First-principles data

[DFT (r2SCAN)] BaGaN (Cmcm): 44 component of the elastic stiffness tensor in Voigt notation = 40.5 GPa, 55 component of the elastic stiffness tensor in Voigt notation = 34.6 GPa, 66 component of the elastic stiffness tensor in Voigt notation = 13.1 GPa
[r²SCAN+rVV10] Ga2GeBi (I-42d): 11 component of the elastic stiffness tensor in Voigt notation = 58.7 GPa, 12 component of the elastic stiffness tensor in Voigt notation = 50.0 GPa, 13 component of the elastic stiffness tensor in Voigt notation = 50.0 GPa, 33 component of the elastic stiffness tensor in Voigt notation = 59.8 GPa, 44 component of the elastic stiffness tensor in Voigt notation = 15.1 GPa, 66 component of the elastic stiffness tensor in Voigt notation = 16.1 GPa
[DFT (r2SCAN)] Lu2O2(O2) (C2/m): 44 component of the elastic stiffness tensor in Voigt notation = 93.8 GPa, 55 component of the elastic stiffness tensor in Voigt notation = 109 GPa, 66 component of the elastic stiffness tensor in Voigt notation = 76.1 GPa, 15 component of the elastic stiffness tensor in Voigt notation = -43.3 GPa, 25 component of the elastic stiffness tensor in Voigt notation = 16.0 GPa, 35 component of the elastic stiffness tensor in Voigt notation = 6.7 GPa
[DFT (r2SCAN)] Y4AuZn2Al (R-3m): 11 component of the elastic stiffness tensor in Voigt notation = 129 GPa, 12 component of the elastic stiffness tensor in Voigt notation = 47.7 GPa, 13 component of the elastic stiffness tensor in Voigt notation = 39.5 GPa, 33 component of the elastic stiffness tensor in Voigt notation = 140 GPa, 44 component of the elastic stiffness tensor in Voigt notation = 34.0 GPa, 14 component of the elastic stiffness tensor in Voigt notation = -13.1 GPa
[r²SCAN+U+rVV10] V6O5F19 (P1): 11 component of the elastic stiffness tensor in Voigt notation = 91.0 GPa, 12 component of the elastic stiffness tensor in Voigt notation = 29.5 GPa, 13 component of the elastic stiffness tensor in Voigt notation = 15.2 GPa, 22 component of the elastic stiffness tensor in Voigt notation = 80.3 GPa, 23 component of the elastic stiffness tensor in Voigt notation = 14.0 GPa, 33 component of the elastic stiffness tensor in Voigt notation = 30.5 GPa
[DFT (r2SCAN)] Sc2IrPtAl4 (Amm2): 11 component of the elastic stiffness tensor in Voigt notation = 160 GPa, 12 component of the elastic stiffness tensor in Voigt notation = 112 GPa, 13 component of the elastic stiffness tensor in Voigt notation = 78.6 GPa, 22 component of the elastic stiffness tensor in Voigt notation = 211 GPa, 23 component of the elastic stiffness tensor in Voigt notation = 81.8 GPa, 33 component of the elastic stiffness tensor in Voigt notation = 200 GPa
[DFT (r2SCAN)] Sc2MgGa (Fm-3m): 11 component of the elastic stiffness tensor in Voigt notation = 90.5 GPa, 12 component of the elastic stiffness tensor in Voigt notation = 57.9 GPa, 44 component of the elastic stiffness tensor in Voigt notation = 76.3 GPa
[DFT (r2SCAN)] Ba2Mn2S5 (C2/m): 46 component of the elastic stiffness tensor in Voigt notation = 2.9 GPa
[DFT (r2SCAN)] Co4B3 (C2/c): 11 component of the elastic stiffness tensor in Voigt notation = 510 GPa, 12 component of the elastic stiffness tensor in Voigt notation = 161 GPa, 13 component of the elastic stiffness tensor in Voigt notation = 152 GPa, 22 component of the elastic stiffness tensor in Voigt notation = 464 GPa, 23 component of the elastic stiffness tensor in Voigt notation = 143 GPa, 33 component of the elastic stiffness tensor in Voigt notation = 471 GPa
[DFT (r2SCAN)] CeRu3B2 (P6/mmm): 11 component of the elastic stiffness tensor in Voigt notation = 408 GPa, 12 component of the elastic stiffness tensor in Voigt notation = 175 GPa, 13 component of the elastic stiffness tensor in Voigt notation = 147 GPa, 33 component of the elastic stiffness tensor in Voigt notation = 406 GPa, 44 component of the elastic stiffness tensor in Voigt notation = 96.4 GPa
[DFT (r2SCAN)] Nb6PtAl (Pm-3): 11 component of the elastic stiffness tensor in Voigt notation = 347 GPa, 12 component of the elastic stiffness tensor in Voigt notation = 115 GPa, 44 component of the elastic stiffness tensor in Voigt notation = 69.3 GPa
[DFT (r2SCAN)] Y3Co2Ge4 (C2/m): 11 component of the elastic stiffness tensor in Voigt notation = 154 GPa, 12 component of the elastic stiffness tensor in Voigt notation = 83.0 GPa, 13 component of the elastic stiffness tensor in Voigt notation = 42.0 GPa, 22 component of the elastic stiffness tensor in Voigt notation = 188 GPa, 23 component of the elastic stiffness tensor in Voigt notation = 39.6 GPa, 33 component of the elastic stiffness tensor in Voigt notation = 209 GPa
[DFT (r2SCAN)] VWCrMn (F-43m): 11 component of the elastic stiffness tensor in Voigt notation = 427 GPa, 12 component of the elastic stiffness tensor in Voigt notation = 78.6 GPa, 44 component of the elastic stiffness tensor in Voigt notation = 108 GPa
[r²SCAN+rVV10] GdBi3O4Cl4 (Pmm2): 44 component of the elastic stiffness tensor in Voigt notation = 31.4 GPa, 55 component of the elastic stiffness tensor in Voigt notation = 32.8 GPa, 66 component of the elastic stiffness tensor in Voigt notation = 65.7 GPa
[DFT (r2SCAN)] Hf3Zn2Al4 (C2/m): 46 component of the elastic stiffness tensor in Voigt notation = 9.1 GPa
[r²SCAN+rVV10] SrAg2AlSe4 (I222): 44 component of the elastic stiffness tensor in Voigt notation = 16.8 GPa, 55 component of the elastic stiffness tensor in Voigt notation = 15.7 GPa, 66 component of the elastic stiffness tensor in Voigt notation = 20.1 GPa
[DFT (r2SCAN)] TaNi2Pt6 (C2/m): 44 component of the elastic stiffness tensor in Voigt notation = 121 GPa, 55 component of the elastic stiffness tensor in Voigt notation = 81.4 GPa, 66 component of the elastic stiffness tensor in Voigt notation = 124 GPa, 15 component of the elastic stiffness tensor in Voigt notation = 19.1 GPa, 25 component of the elastic stiffness tensor in Voigt notation = -7.3 GPa, 35 component of the elastic stiffness tensor in Voigt notation = -28.7 GPa
[DFT (r2SCAN)] ScRh3Si7 (R-3c): 11 component of the elastic stiffness tensor in Voigt notation = 307 GPa, 12 component of the elastic stiffness tensor in Voigt notation = 102 GPa, 13 component of the elastic stiffness tensor in Voigt notation = 109 GPa, 33 component of the elastic stiffness tensor in Voigt notation = 300 GPa, 44 component of the elastic stiffness tensor in Voigt notation = 113 GPa, 14 component of the elastic stiffness tensor in Voigt notation = -3.8 GPa
[DFT (r2SCAN)] maghrebite (MgAl2(AsO4)2(OH)2·8H2O): 24 component of the elastic stiffness tensor in Voigt notation = -8.4 GPa, 25 component of the elastic stiffness tensor in Voigt notation = 1.5 GPa, 26 component of the elastic stiffness tensor in Voigt notation = -1.6 GPa, 34 component of the elastic stiffness tensor in Voigt notation = -11.4 GPa, 35 component of the elastic stiffness tensor in Voigt notation = -0.1 GPa, 36 component of the elastic stiffness tensor in Voigt notation = -1.7 GPa
[r²SCAN+U] SrZnCr(PO4)2 (P-1): 45 component of the elastic stiffness tensor in Voigt notation = 4.7 GPa, 46 component of the elastic stiffness tensor in Voigt notation = 2.9 GPa, 56 component of the elastic stiffness tensor in Voigt notation = 6.8 GPa
[r²SCAN+rVV10] C5H11CoNO7S (P2_1): 44 component of the elastic stiffness tensor in Voigt notation = 19.5 GPa, 55 component of the elastic stiffness tensor in Voigt notation = 5.5 GPa, 66 component of the elastic stiffness tensor in Voigt notation = 11.6 GPa, 15 component of the elastic stiffness tensor in Voigt notation = -3.6 GPa, 25 component of the elastic stiffness tensor in Voigt notation = -0.8 GPa, 35 component of the elastic stiffness tensor in Voigt notation = -1.9 GPa
[DFT (r2SCAN)] Zr2NbPt (Ama2): 11 component of the elastic stiffness tensor in Voigt notation = 283 GPa, 12 component of the elastic stiffness tensor in Voigt notation = 93.4 GPa, 13 component of the elastic stiffness tensor in Voigt notation = 95.5 GPa, 22 component of the elastic stiffness tensor in Voigt notation = 250 GPa, 23 component of the elastic stiffness tensor in Voigt notation = 155 GPa, 33 component of the elastic stiffness tensor in Voigt notation = 249 GPa
[DFT (r2SCAN)] W2Mo3Si3 (Ibam): 44 component of the elastic stiffness tensor in Voigt notation = 118 GPa, 55 component of the elastic stiffness tensor in Voigt notation = 115 GPa, 66 component of the elastic stiffness tensor in Voigt notation = 155 GPa
[DFT (r2SCAN)] KAsOF4 (P2_1/c): 11 component of the elastic stiffness tensor in Voigt notation = 18.6 GPa, 12 component of the elastic stiffness tensor in Voigt notation = 11.2 GPa, 13 component of the elastic stiffness tensor in Voigt notation = 13.2 GPa, 22 component of the elastic stiffness tensor in Voigt notation = 31.9 GPa, 23 component of the elastic stiffness tensor in Voigt notation = 14.0 GPa, 33 component of the elastic stiffness tensor in Voigt notation = 59.4 GPa